First-principles data

self-trapped holes (a peroxide at charge +2) in amorphous In-Ga-Zn oxide (In:Ga:Zn = 4:2:3), on atoms within a few Å of an O site at the top of the valence band, originally bonded to Ga at 1.83 Å, Zn at 1.89 Å, Zn at 1.92 Å, Fermi level at the conduction band minimum, against the perfect film | HSE06 hybrid DFT (remark: a learned potential made the glass; not checked against measurements, and a related check on crystals missed; a single hole may be bound too weakly; one site in one model) | energy required to form the defect in charge state +1: 1.84 eV
the aqueous reaction H2O + Y(OH)2(OSi(OH)3)(H2O) → Si(OH)4 + Y(OH)3(H2O), undissociated molecules at 1 mol/L in pure water, no explicit solvent | LC-ωPBE-D3(BJ)/SMD//B3LYP-D4 (remark: checked against only a few measurements) | free-energy change ΔG from reactants to products at 25 °C: 27.3 kJ mol⁻¹
Rh3Y2Ge (R-3m), cell and coordinates from the r²SCAN meta-GGA | HSE06 + Boltzmann transport with a constant mean free path (remark: not checked against measurements) | transverse orbital magnetoresistance ratio averaged over three axes for field times mean free path of 100 T nm: 0.63 % | transverse orbital magnetoresistance ratio averaged over three axes for field times mean free path of 1000 T nm: 25 % | orbital Δρ/ρ (B ∥ I, three-axis average, Bℓ = 100 T nm): 0.42 % | orbital Δρ/ρ (B ∥ I, three-axis average, Bℓ = 1000 T nm): 19 %
Cl at the coincidence interface of Cu(111) with two sheets of graphene, one solute atom per 0.66 nm², matched at 12:13 surface cells, rotated by 16.1°, graphene strained by -1.5% and -1.5% | rev-vdW-DF2 (remark: not checked against measurements; an idealized interface, with no sites tried inside the graphene) | segregation energy at the most stable site, relative to a substitutional site in bulk Cu (negative = favorable segregation): -2.07 eV
SiCl2⁺ + SiH3 + 2e⁻ channel in electron ionization of gas-phase Si(SiH3)Cl2 | PBE0-D3(BJ)//ωB97X-D3(BJ) (remark: not checked against measurements) | thermochemical reaction threshold ΔE(0 K): 11.15 eV
H-terminated Si0.5Ge0.5(100)-(2×1) (one H per dimer atom), reaction Si-H* + SiH2Cl2 → Si-Cl* + SiH3Cl, surface cell area 1.22 nm², p = 10 Pa | transition-state theory on rev-vdW-DF2//r²SCAN+rVV10 (remark: this method missed its lab check on sticking probabilities; one random arrangement of the alloy; with estimated vibrations) | lg(r_net / s⁻¹) per site, competing pathways excluded, T = 150 °C: -12.9 | lg(r_net / s⁻¹) per site, competing pathways excluded, T = 250 °C: -10.3 | lg(r_net / s⁻¹) per site, competing pathways excluded, T = 350 °C: -8.5 | lg(r_net / s⁻¹) per site, competing pathways excluded, T = 450 °C: -7.2
amorphous Al2O3 with 7.2 OH per nm², reaction O-H* + MoO2Cl2 → O-MoO2Cl* + HCl at a full inhibitor layer of butylamine (bound by BuNH2 + OH* → C4H10N* + H2O; 3.6 per nm²), less one molecule per cell,, 1.11 nm² cell | optB88-vdW//r²SCAN+rVV10 (remark: not checked against measurements; an unconfirmed saddle; one patch of a glass that a learned potential made; the slab has a lower form) | TS energy relative to separated reactants: -0.55 eV | activation barrier relative to the adsorbed state: 0.69 eV
H-covered Ge(001)-2×1, reaction PH3(g) + H* → PH2* + H2(g) (exchange with a surface group; the two bonds swap partners) at a surface Sn atom next to Ge, 2.56 nm² simulation cell | RPBE//r²SCAN+rVV10 (remark: not checked against measurements) | E_a from the adsorbed state: 1.56 eV | transition state energy with respect to the isolated reactants: 1.67 eV | reverse activation barrier measured from the adsorbed final state: 1.92 eV | overall activation energy, largest rise from any state to a later one, with desorption included: 1.67 eV